First-principles data

Task: estimate the PBEsol result for trigonal Cd2ZnS2Te (space group P3m1, #156) (uniaxially strained by +1.5% along [1-100]).
Answer: volume 25.9 Å³ per atom

Experimentally, Fe (phase not stated) has a band gap of 0 eV (a metal, no gap).
Q: What does HSE03+SOC give for rhombohedral elemental iron (space group R-3m, #166)?
A: The calculated band gap is 0.00 eV.